First-principles data

DFT (PBE) predicts that PdSeS [Pca2_1] (remark: doubtful: it includes the strain energy of another functional's geometry) has an enthalpy of formation of -0.3 eV per atom.
rVV10 predicts that AlGaNSb [R3m] has an enthalpy of formation of -0.1 eV per atom.
DFT (PBEsol) gives GeSi3O8 [Immm] (at 2 GPa) a unit-cell edge length a of 5.456 Å, a lattice parameter b of 5.974 Å, a c-axis lattice parameter of 6.021 Å, a volumetric mass density of 4.821 g/cm3, a mean nearest-neighbour (NN) spacing of 1.776 Å and a minimum first-shell distance around O of 1.760 Å.
r2SCAN meta-GGA predicts that VInC2 [P3m1] (P3m1 order with 10% unlike pairs) (remark: doubtful: it includes the strain energy of another functional's geometry) has an energy measured from that of the P3m1 ordering with an unlike-pair fraction of 20% of 29.15 meV atom⁻¹.